First-principles data

When Sb migration by the vacancy mechanism in RuAl (Pm-3m) (starting from Sb on Ru's site and a vacancy of Ru, whose lowest pair has Sb moved to Al's site) is calculated with RPBE on r2SCAN geometries (remark: not checked against measurements; may not be converged with the cell's size; the host rearranges differently round the pair and the lone vacancy), the solute-vacancy binding energy (positive if they attract) is 0.58 eV.

When the (N$_{i}$ + N$_{i}$) complex in GaN (charge +1, C1 symmetry, local vibrational mode: the highest of 7, shared by the defect's N and N) is calculated with r2SCAN, the harmonic wavenumber is 1256 cm-1 and the harmonic wavenumber (¹⁵N in place of ¹⁴N at both of the defect's N) is 1217 cm-1.

When a struck Al lattice atom in AlAs (F-43m) (144-atom simulation box at 0 K, individual trajectory at recoil energy 10.9 eV, 4 bonded As neighbours, impulse along [-1 1 0.2] at 43° to the direction towards one of them, Al atom 4.0 Å forward along the recoil axis and 0.6 Å off it) is calculated with r2SCAN molecular dynamics, the kinetic energy of the struck atom (at 36.42 fs) is 4.27 eV, the kinetic energy of the struck atom (at 55.71 fs) is 1.68 eV, the kinetic energy of the struck atom (at 81.09 fs) is 0.76 eV, the kinetic energy of the struck atom (at 120.01 fs) is 0.78 eV, the kinetic energy of the struck atom (at 183.22 fs) is 0.36 eV and the kinetic energy of the struck atom (at 270.87 fs) is 0.07 eV.

We ran LC-ωPBE-D3(BJ)/SMD//B3LYP-D4 on Ge-H cleavage, GeH(SiH$_3$)$_2$-H cluster for SiGe, OH⁻ with N(CH$_3$)$_4$⁺, aqueous (3 additional explicit water molecules, 1 M preassociated etchant, direct pathway without adduct formation) (remark: this method missed its lab check; no saddle was found, so a constrained structure stands in for it) and found that its Gibbs energy of the first transition state relative to the separated reactants (Ge-O forms and Ge-H breaks, 25 °C) is 130.9 kJ/mol.

We ran PBEsol on tetragonal (P42/nmc) Hf$_{0.25}$Zr$_{0.75}$O$_2$:Al with Al at a cation-site fraction of 12.5% and compensating V_O at an O-site fraction of 3.12% (zero stress, one Zr$_{21}$Hf$_7$Al$_4$O$_{62}$ special quasirandom structure (SQS)) (remark: not checked against measurements; the tetragonal cell is distorted, and is tetragonal only on average) and found that its shortest edge of the pseudocubic cell is 5.032 Å, its middle edge of the pseudocubic cell is 5.062 Å and its longest edge of the pseudocubic cell is 5.132 Å.

We ran r2SCAN+rVV10 on rev-vdW-DF2 geometries on an ordered monolayer of the phosphonic acid C18H39O3P (R-PO(OH)2 → RPO3H* + ½ H2, R = octadecyl) on (110) face of bare tungsten (remark: this kind of calculation missed its lab check) and found that its packing density with the lowest energy per molecule (out of 3.54, 4.04 and 4.72) is 4.72 molecules/nm².

We ran r2SCAN on HSE06 geometries on Na on Mg's site next to a vacancy of Mg in MgO (Fm-3m) (charge 0, spin 3/2, about Cs symmetry, nucleus: O with 6 Mg at 2.07 to 2.14 Å, 2.8 Å from the atom with the most spin) (remark: in a test radical the isotropic part was over 25% off the all-electron value) and found that its isotropic ¹⁷O hyperfine coupling a is -3.23 MHz and its axial ¹⁷O hyperfine coupling b (A∥ = a + 2b) is -3.93 MHz.

When the recoil ejection of HfF from the surface of amorphous HfO$_2$ with fluorine, reconstructed (kick along the outward surface normal applied to HfF as a unit, bridging ligands included, 4 Hf-O, 2 Hf-F and 1 F-Hf surface bonds, Hf 3.49 Å beneath the topmost atom, 1.19 nm² supercell, T = 0 K) is calculated with PBEsol on r2SCAN geometries (remark: not checked against measurements; a learned potential made the glass), the frozen-atom removal energy (to take neutral HfF far away with every atom frozen) is 21.36 eV.